orthorhombic CaMgPd in Pnma, No. 62, r2SCAN structure, axes b < a < c / r²SCAN / areal ballistic conductance for transport normal to the (111) plane: 0.488 ×10¹⁵ S/m²
diamond cubic elemental silicon in Fd-3m, No. 227, carbon interstitial adjacent to the carbon interstitial, charge -1, spin 1/2, about Cs symmetry, nucleus: Si with 1 C at 1.79 Å and 3 Si at 2.33 to 2.38 Å, 1.79 Å from the atom with the most spin / r²SCAN on HSE06 geometries (remark: the isotropic part lacks core polarization) / ²⁹Si isotropic hyperfine coupling constant: 29.9 MHz / ²⁹Si anisotropic hyperfine parameter b (with A∥ = a + 2b): 0.96 MHz
breaking of the Si-Si bond by HF in aqueous solution (SiGe modeled as the cluster SiH2(OH)-Si(SiH3)2GeH3), 3 further explicit waters, etchant at 1 mol/L, associative path / r²SCAN-D4/SMD//B3LYP-D4 (remark: this method missed its lab check; in ωB97M-V/SMD it lies below a neighboring minimum, so is no barrier from that side) / relative Gibbs energy of the third transition state (hydrogen transfer, 25 °C, separated reactants = 0): 37.8 kJ/mol
TiN (100), bare, Mo(C6H6)2 adsorbed on a full inhibitor layer of bis(dimethylamino)dimethylsilane (bound by SiMe2(NMe2)2 → SiC4H12N* + C2H6N*; 1.1 per nm²), less one molecule per cell,, 1.78 nm² cell, gas at 10 Pa / transition-state theory on r²SCAN+rVV10 (remark: not checked against measurements; a structure isn't fully relaxed; its electronic state is in doubt; with estimated vibrations) / log₁₀ of the equilibrium fractional surface coverage of the undissociated molecule at 250 °C, reactions excluded: -3.9
clean Co(0001) surface, O atom (in C5O5W; bonded to C, and to Co of the surface; O-C 1.21 Å, O-surface Co 2.15 Å) of reacted W(CO)6 (split into C5O5W (on Co) and CO (on Co)), coverage 1.19 per nm² / r²SCAN on r²SCAN+rVV10 geometries (remark: other products may be lower) / O Bader charge (ground state): -1.17 e / final-state Bader charge of O, including the core-hole charge: -0.77 e / core-hole-induced increase in the adsorbate's Bader electron count (overestimates CT): 0.89
monoclinic HfO2 in P21/c, Sr on Hf's site, charge -2, atom: Hf with 7 O at 2.00 to 2.29 Å, 3.3 Å from the defect / r²SCAN / net Bader charge on Hf in the ground state: 2.62 e / shift in the QTAIM atomic charge of Hf from its value in the defect-free crystal: -0.03 e
gaseous GeF4(thf), thf: tetrahydrofuran / PBE0-D3(BJ) / central-atom-to-ligand Ge-F distance: 1.715 Å / central-atom-to-ligand Ge-O distance: 2.112 Å / intrinsic atomic orbital charge on the central Ge: 1.95 e / Bader charge of the central Ge atom: 2.73 e
gaseous GeS2⁺, doublet, cation of: germanium disulfide / ωB97X-D3(BJ) / zero point energy (ZPE): 0.071 eV
gaseous PbF3, name: lead trifluoride / PBE0-D3(BJ)//ωB97X-D3(BJ) (remark: not checked against measurements) / IP_vert: 11.81 eV / ionization energy (adiabatic): 10.93 eV / EA (vertical): 4.34 eV / EA (adiabatic): 4.86 eV / vertical detachment energy (VDE) of the anion: 5.20 eV
Rh (fcc) sigma-3 (111)[1-10] symmetric tilt grain boundary containing Si, one solute atom per 0.75 nm² / RPBE (remark: only its sign in r2SCAN was checked against measurements) / Rice-Wang change in work of separation per solute atom, solute at its most stable site on either fracture surface (negative if embrittling): -0.43 eV
Al_Ni in a-Ni55W45, mean over sites / r²SCAN (remark: a learned potential made the glass) / Al Bader charge: 1.90 e / atomic volume of Al from Bader analysis: 5.4 Å3 / magnetic moment per Al atom: 0.0 μ_B / nearest-neighbour distance from Al: 2.34 Å
antipolar orthorhombic (Pbca) HfO2 with Si on 12.5% of the cation sites, with the dopants filling adjacent cation planes in turn, normal to the polar phase's c axis, stress-free, Hf28Si4O64 cell / r²SCAN+rVV10 / effective coordination number of Si: 4.6 / average bond distance of Si to its bonded neighbors: 1.725 Å / effective coordination number of Hf: 6.7 / average bond distance of Hf to its bonded neighbors: 2.129 Å / effective coordination number of O: 2.9 / average bond distance of O to its bonded neighbors: 2.036 Å
dissociative electron capture by gaseous TaF(NH2) to form the TaF⁻ anion and neutral NH2 / B2GP-PLYP-D3(BJ)//ωB97X-D3(BJ) (remark: not checked against measurements; a ground state's spin is unsure; spin-contaminated) / 0 K thermochemical threshold energy: 4.02 eV
orthorhombic titanium disilicide in Cmcm, No. 63, tungsten replacing silicon, the 4c Si site whose nearest neighbor is Si at 2.38 Å / r²SCAN (remark: not checked against measurements) / E_f − E_f,min for W sites, Ti-rich limit bounded by zero native defect formation energy: 0.00 eV / E_f − E_f,min for W sites, Si-rich limit bounded by zero native defect formation energy: 3.41 eV / defect formation energy relative to the lowest-energy W site, with chemical potentials halfway between their extremes: 1.58 eV
amorphous In-Ga-Zn oxide (In:Ga:Zn = 1:3:6), O atom (neighbours Ga at 1.90 Å (which has 4 O), Zn at 1.99 Å (4 O), Zn at 2.05 Å (5 O), Zn at 2.21 Å (4 O)), defect-free, quenched sample 3, 1 eV broadening, energy scale calibrated to ZnO's measured peak / r²SCAN with a full core hole (remark: such values missed their lab check; a learned potential made the glass) / E_onset (O K-edge, σ = 0.25 Mb): 532.21 eV / intensity-weighted mean energy of the O K-edge absorption (528–548 eV): 538.66 eV / O K-edge XANES peak energy (peak 1 of 3): 534.5 eV / O K-edge absorption peak energy (2nd of 3 peaks): 539.0 eV / O K-edge absorption peak energy (3rd of 3 peaks): 545.2 eV
clean W(110) surface, HfI4 adsorbed on a full inhibitor layer of 3-hexyne (bound by hexyne → C6H9* + ½ H2; 3.4 per nm²), less one molecule per cell,, 1.48 nm² cell / transition-state theory on rev-vdW-DF2//r²SCAN+rVV10 (remark: not checked against measurements; with estimated vibrations) / Arrhenius parameter Ea of molecular desorption at 250 °C: 0.67 eV / log10 of the molecular desorption rate constant in s⁻¹ at 150 °C: 10.8 / log10 of the molecular desorption rate constant in s⁻¹ at 250 °C: 12.3